DFT results

At the PBE+D3(BJ) level, PtSSe (space group Cm, no. 8) (Cm order) shows a volumetric mass density of 9.077 g/cm3, a mean nearest-neighbour (NN) spacing of 2.437 Å, an a-axis length of 9.589 Å, a lattice constant b of 7.343 Å, a length of lattice vector c of 7.960 Å and a cell angle beta (conventional cell) of 126.9 °.

According to PBE, Ta2Cr3CN4 (space group P3m1) has a volumetric mass density of 10.33 g/cm3, a mean nearest-neighbour (NN) spacing of 2.093 Å, an a-axis length of 2.833 Å, a length of lattice vector c of 13.55 Å and a mean Cr-site bond distance (CN = 6) of 2.070 Å.